{"compound": "La2Fe2Ga2C", "space_group": "C2/m", "method": "DFT (r2SCAN)", "ω_p [eV]": 0.67, "r.m.s. Fermi speed [×10⁵ m/s]": 1.26, "ρ_0λ product [×10⁻¹⁶ Ω m²]": 156, "ω_p,min [eV]": 0.46, "maximum plasma energy ħω_p [eV]": 0.76, "ρλ product along the best axis [×10⁻¹⁶ Ω m²]": 120}
{"compound": "Ba4PdZn3", "space_group": "Pmm2, #25", "method": "DFT (r2SCAN)", "ω_p [eV]": 2.58, "r.m.s. Fermi speed [×10⁵ m/s]": 3.21, "ρ_0λ product [×10⁻¹⁶ Ω m²]": 26.4, "ω_p,min [eV]": 1.45, "maximum plasma energy ħω_p [eV]": 3.00, "ρλ product along the best axis [×10⁻¹⁶ Ω m²]": 20.0}
{"compound": "Ba2Au4In3Sn", "space_group": "P-4m2, #115", "method": "DFT (r2SCAN)", "ω_p [eV]": 4.20, "r.m.s. Fermi speed [×10⁵ m/s]": 5.63, "ρ_0λ product [×10⁻¹⁶ Ω m²]": 17.1, "ω_p,min [eV]": 2.63, "maximum plasma energy ħω_p [eV]": 4.79, "ρλ product along the best axis [×10⁻¹⁶ Ω m²]": 13.0}
{"compound": "In5SnBi", "space_group": "P4/mmm, #123", "method": "DFT (r2SCAN)", "ω_p [eV]": 7.19, "r.m.s. Fermi speed [×10⁵ m/s]": 11.5, "ρ_0λ product [×10⁻¹⁶ Ω m²]": 11.5, "ω_p,min [eV]": 7.06, "maximum plasma energy ħω_p [eV]": 7.44, "ρλ product along the best axis [×10⁻¹⁶ Ω m²]": 10.9}